Calculated properties

According to DFT (r2SCAN), inverse Heusler Mn2RuSi (F-43m) has a volume per atom of 12.2 Å^3/atom.

According to r2SCAN+rVV10, Sc$_{2}$Ni (Fd-3m) has a bulk modulus of 93 GPa.

According to DFT (r2SCAN), Hf$_{4}$PdAg (P4/mmm) has a calculated density of 12.93 g cm⁻³, an E$_{compound}$ − E$_{competing}$ phases of 2 meV atom⁻¹, an atomization energy per atom of 5.71 eV atom⁻¹ and a density of states at the Fermi energy of 0.60 per eV per atom.

At the hybrid DFT (HSE06) level, half-Heusler titanium nickel tin shows a κ$_{ph}$ at 300 K along the most thermally conductive direction, from the BTE at the HSE06 level of 17.89 W/m-K.